According to r2SCAN, against HSE06's band edges, interstitial H in CuBe2GaTe4 [Pc] has a defect's donor level, below the conduction-band bottom of 1.03 eV, a defect's deepest level, from the nearer band edge of 0.60 eV, a defect's acceptor level, above the valence-band top of 0.60 eV and a formation energy of interstitial H⁺ at the valence-band top of 1.47 eV.